Task: estimate the r²SCAN result for NbSiAs (space group P4/nmm) (partner: Cu(001), face: (0 0 1)).
Answer: adhesion work on the Cu(001) surface (r2SCAN meta-GGA) 2.30 J/m2, r2SCAN wetting ratio with Cu(001) 0.66 and specific interfacial energy in contact with copper (001) using the r2SCAN functional 0.37 J/m2